Computed values

Q: What does r2SCAN+rVV10 give for a surface As atom (bonded to 3 Ga, and to Sn of the adsorbate; 0.4 Å below the adsorbate-free surface's top heavy atom) beside intact adsorbed Sn(NMe2)4 on clean GaAs(110) slab (coverage 0.74 per nm²) (remark: partly dissociated, with a bond stretched by over 18%)?
A: The minimum As–Ga bond length is 2.43 Å, the max. As-Ga bond distance is 2.47 Å and the As(surface)-Sn(adsorbate) bond distance is 2.65 Å.